* Te-Sb-Ge glass (33 at.% Sb and 5 at.% Ge, balance Te): r2SCAN+rVV10 (remark: a learned potential made the glass; this method failed its lab check; its conductivities tend to be low) 600 K thermal conductivity by the Allen-Feldman (AF) method 0.161 W m⁻¹ K⁻¹
* Se-Te-Sb-Si glass (28 at.% Te, 19 at.% Sb and 12 at.% Si, balance Se): r2SCAN+rVV10 (remark: a learned potential made the glass; this method failed its lab check; its conductivities tend to be low) 100 K thermal conductivity by the Allen-Feldman (AF) method 0.120 W m⁻¹ K⁻¹, 150 K thermal conductivity by the Allen-Feldman (AF) method 0.126 W m⁻¹ K⁻¹, 200 K thermal conductivity by the Allen-Feldman (AF) method 0.128 W m⁻¹ K⁻¹, 250 K thermal conductivity by the Allen-Feldman (AF) method 0.130 W m⁻¹ K⁻¹, 400 K thermal conductivity by the Allen-Feldman (AF) method 0.131 W m⁻¹ K⁻¹, 500 K thermal conductivity by the Allen-Feldman (AF) method 0.132 W m⁻¹ K⁻¹
* Ti-Te-O glass (cation ratio Ti:Te = 22:78): r2SCAN+rVV10 (remark: a learned potential made the glass; this method failed its lab check; its conductivities tend to be low) 100 K thermal conductivity by the Allen-Feldman (AF) method 0.327 W m⁻¹ K⁻¹, 150 K thermal conductivity by the Allen-Feldman (AF) method 0.432 W m⁻¹ K⁻¹, 200 K thermal conductivity by the Allen-Feldman (AF) method 0.509 W m⁻¹ K⁻¹, 250 K thermal conductivity by the Allen-Feldman (AF) method 0.564 W m⁻¹ K⁻¹, 400 K thermal conductivity by the Allen-Feldman (AF) method 0.656 W m⁻¹ K⁻¹, 500 K thermal conductivity by the Allen-Feldman (AF) method 0.685 W m⁻¹ K⁻¹
* Sb-Se-Te-Ga glass (18 at.% Se, 16 at.% Te and 11 at.% Ga, balance Sb): r2SCAN+rVV10 (remark: a learned potential made the glass; this method failed its lab check; its conductivities tend to be low) 100 K thermal conductivity by the Allen-Feldman (AF) method 0.142 W m⁻¹ K⁻¹, 150 K thermal conductivity by the Allen-Feldman (AF) method 0.148 W m⁻¹ K⁻¹, 200 K thermal conductivity by the Allen-Feldman (AF) method 0.151 W m⁻¹ K⁻¹, 250 K thermal conductivity by the Allen-Feldman (AF) method 0.152 W m⁻¹ K⁻¹, 400 K thermal conductivity by the Allen-Feldman (AF) method 0.153 W m⁻¹ K⁻¹, 500 K thermal conductivity by the Allen-Feldman (AF) method 0.153 W m⁻¹ K⁻¹